First-principles data

Crystal & Case & Method & Remark & Energy of the same dissociation (from the separated reactants to its lowest product found, which may be bonded otherwise than in the equation) [eV] \\
\hline
anatase TiO$_{2}$(001) after fluorination to 4.7 terminal F per nm² & etch step HF(g) → F (on 1 Ti) + H (on 1 O), with the surface's Ti-F formed (HF splitting its H-F bond, starting over Ti and O), 1.28 nm² surface cell & HSE06-D3(BJ)//r2SCAN+rVV10 & not checked against measurements; other bonds change too & -0.79 \\